Calculations on NaAu3HfTe4 (space group P-43m) (+2.4% biaxial strain in the (001) plane) with HSE06 hybrid DFT yield a ρ of 7.528 g/cm³, a mean nearest-neighbour (NN) spacing of 2.784 Å, a smallest first-neighbour distance of tellurium of 2.722 Å, a longest Te–X distance (X = first-shell neighbor) of 2.996 Å and an ε⊥ (normal to the (001) plane) of -2.508 %.